Compound, Space group, Case, Method, Result
Pd5Ba, P6/mmm, "Cu replacing Pd (8-fold site), sublattice concentration 1/30", DFT-HSE06, electronic DOS in a window of about ±0.4 eV centered on the Fermi energy 0.598 states/eV per atom
W4Zn3MgO16, P2, "Se replacing O (site 8 of 8), sublattice concentration 1/32", r2SCAN+D3(BJ)-ATM, substitutional energy 4.87 eV